A Si atom (in I2Si; bonded to 2 I, and to Si of the surface) of reacted SiI4 (split into I2Si (on Si) and 2 × I (on Si)) on pristine p(2×2)-reconstructed Si(100) with buckled dimers (0.85 nm⁻² coverage) was studied in PBEsol ΔSCF on r2SCAN+rVV10 geometries (remark: its lab check passed, but had no case like this; other products may be lower), where its core-level Si 2p3/2 binding energy (from the vacuum level of the adsorbate-free surface, calibrated to one measured line) equals 105.73 eV and its core-level Si 2p3/2 binding-energy shift (relative to the substrate's own line) equals 1.39 eV.
Within r2SCAN ΔSCF on r2SCAN+rVV10 geometries, a surface Si atom (bonded to 3 O, and to I of the adsorbate; 1.6 Å below the adsorbate-free surface's top heavy atom) beside reacted HfI4 (inserted into a surface Si-O bond) on amorphous SiO₂ after drying, with 1.4 free OH/nm² and exposed, strained Si centers (0.69 nm⁻² coverage) (remark: its lab check passed, but had no case like this; one small patch, and a learned potential made the glass; the surface is metastable, as it has a lower form; other products may be lower) is found to have a core-level Si 2p3/2 binding energy (from the vacuum level of the adsorbate-free surface, calibrated to one measured line) of 109.16 eV, a core-level Si 2p3/2 binding-energy shift (relative to the substrate's own line) of 0.35 eV, an initial-state part of the Si 2p3/2 shift (relative to the substrate's own line) of 1.00 eV and a final-state (screening) part of the Si 2p3/2 shift (relative to the substrate's own line) of -0.65 eV.